With DFT-PBEsol, we obtain for HfO<sub>2</sub> (monoclinic, P21/c) (lattice-matched to the polar phase's (111) plane under -3% biaxial strain, in its own preferred orientation by energy) (remark: not checked against measurements; the monoclinic phase is strongly distorted) a shortest edge length of the pseudo-cubic unit cell of 5.007 angstrom, an intermediate pseudocubic lattice parameter of 5.127 angstrom and a largest of the three pseudocubic cell lengths of 5.326 angstrom.
With r2SCAN+rVV10, we obtain for the etch step (*O)SiF3 + HCl(g) + NH3(g) → *OH + NH3(g) + SiClF3(g) (HCl breaking the last Si-O back bond, with NH3 as the proton's relay; once the site has reacted with 2 HF) on amorphous SiO2 with 4.1 OH per nm² (at the Si that starts bonded to F at 1.56, F at 1.57, F at 1.57 and O at 1.60 Å, whose 1.60 Å bond breaks, 1.45 nm² cell) (remark: one patch of a glass that a learned potential made; one site of one small amorphous model; the saddle covers only a later part of the step; the surface is metastable, as it has a lower form) a Si-Cl distance at the transition state (a bond that the reaction forms) of 2.02 Å, a N-H distance at the transition state (a bond that the reaction forms) of 1.01 Å, a O-H distance at the transition state (a bond that the reaction forms) of 1.05 Å, a chlorine–hydrogen separation in the transition state for the bond that breaks of 4.39 angstrom, a nitrogen–hydrogen separation in the transition state for the bond that breaks of 1.56 angstrom and a silicon–oxygen separation in the transition state for the bond that breaks of 2.53 angstrom.
With r2SCAN+rVV10//rev-vdW-DF2, we obtain for N2H4* → 2 NH2* on Ru(10-11) (remark: not checked against measurements) a Δ<sub>r</sub>E for separately adsorbed species of -2.21 eV.
Calculations on carbon in place of silicon close to where SiO<sub>2</sub> meets the polar surfaces of the 4H polytype of SiC (distance from interface 1 3.2 Å, within 4H-SiC, (0001) Si-face in contact with SiO<sub>2</sub>) with DFT-HSE06 (remark: one site in one model; one charge is only metastable; this method missed its lab check) yield an E<sub>t</sub> − E<sub>v</sub> (+1/0), 4H-SiC of -0.34 eV and an E<sub>t</sub> − E<sub>v</sub> (0/-1), 4H-SiC of 3.40 eV.